Simulation summary

- Hf3ZrC2N2 in Cmmm, No. 65: HISS+SOC electronic density of states near the Fermi level (within about 0.2 eV) 0.197 states/eV per atom
- TiIrAgGa in F-43m, No. 216: HSE06 electronic density of states near the Fermi level (within about 0.2 eV) 0.643 states/eV per atom, average Fermi velocity 3.910 10⁵ m/s
- PbGe3 in R-3m: HSE06 electronic density of states near the Fermi level (within about 0.2 eV) 0.069 states/eV per atom
- GaAl3N3As in Amm2, on the lattice of GaAl3N3P: rSCAN electronic density of states near the Fermi level (within about 0.2 eV) 0.066 states/eV per atom
- Hf2TiN in Cmmm, No. 65: HSE06 electronic density of states near the Fermi level (within about 0.2 eV) 0.392 states/eV per atom, average Fermi velocity 4.443 10⁵ m/s
- AuCuAl in P3m1, No. 156, on the lattice of AuCuZn: r2SCAN-L electronic density of states near the Fermi level (within about 0.2 eV) 0.255 states/eV per atom, average Fermi velocity 10.23 10⁵ m/s
- Sn2GeSi in Pmm2, No. 25, at 2 GPa: PBEsol electronic density of states near the Fermi level (within about 0.2 eV) 0.062 states/eV per atom
- Hf2SSe2Te in P3m1, No. 156, +1.5% uniaxial strain along [11-20]: rev-vdW-DF2 electronic density of states near the Fermi level (within about 0.2 eV) 0.211 states/eV per atom, energy difference ΔE with respect to the unstrained lattice 1.678 meV per atom, uniaxial normal stress (compression negative) 1.430 GPa